Calculated properties

Calculations on Ti5Si4 (100)/NaTmS2 (0001) with r²SCAN+rVV10 yield a shortest interatomic distance across the interface of 2.62 Å and an interface dipole potential step ΔV of 2.79 eV.
Calculations on Fe (110)/LaLuO3 (100) with r²SCAN+rVV10 yield a shortest interatomic distance across the interface of 2.13 Å and an interface dipole potential step ΔV of 2.07 eV.
Calculations on Mo3B2 (201)/AgAlS2 (101) with r²SCAN+rVV10 yield a shortest interatomic distance across the interface of 2.30 Å and an interface dipole potential step ΔV of -0.02 eV.
With r²SCAN+rVV10, we obtain for P63/mmc PtSb(10-10) on Ibam SiSe2(010) a shortest interatomic distance across the interface of 3.56 Å and an interface dipole potential step ΔV of 0.15 eV.